Computed values

- N_i near the a-HfO2/a-In3GaZn2O8 interface, 0.6 Å into the amorphous In3GaZn2O8 from interface 2, bonded to 2 O at charge +3, bonded to 2 Hf + 1 In + 1 O at charge -1: HISS (remark: one site in one model; the glass itself may hold the carrier; includes a wider rearrangement of the stack; not converged with the cell's size; the same calculation in HSE06 missed its lab check) ε(+2/+1) − E_VBM, a-In3GaZn2O8 2.39 eV, ε(+1/0) − E_VBM, a-In3GaZn2O8 2.66 eV